Crystal	System	Method	Remark	Infrared intensity (per cell, field normal to the surface) [km/mol]
(101) surface of α-cristobalite SiO₂ with 4.9 Q³ silanols/nm²	band of the Si-O stretch of OH bonded to Si (mixed with the motion of the slab's own bonds; bend of OH bonded to Si; 5 modes per cell) at the reacting site before the step O-Ru(C5H5)* + HCOOH → O-Ru(O2CH)* + CpH (earlier: RuCp2 binds at O-H and loses Cp as CpH), cell covering 1.6 square nanometres	rev-vdW-DF2	not checked against measurements	240